Q: What does r²SCAN+rVV10 give for Sc5TaC4 [C2/m]?
A: The ρ is 5.11 g/cm³, the E_hull (compound itself excluded from the hull) is 0 meV atom⁻¹, the cohesive energy (E_coh) is 6.72 eV/atom and the N(EF) is 0.31 per eV per atom.

Task: estimate the r²SCANh result for Ba₂₄CrHf₅O₃₆ [P-1].
Answer: ρ 6.72 g/cm³ and E_hull (compound itself excluded from the hull) 67 meV atom⁻¹

Q: What does r²SCAN+U give for Sr₁₂Co₆Si₁₁O₃₉(CO₃) [P1]?
A: The ρ is 3.99 g/cm³ and the E_hull (compound itself excluded from the hull) is 18 meV atom⁻¹.

Task: estimate the r²SCAN+rVV10 result for Zr₂TiO₆ [P4₂/mnm].
Answer: ρ 5.05 g/cm³, E_hull (compound itself excluded from the hull) 75 meV atom⁻¹ and cohesive energy (E_coh) 7.36 eV/atom